WMoRu4Cu2 (space group No. 38) by HSE06 → theoretical band gap 0.0 eV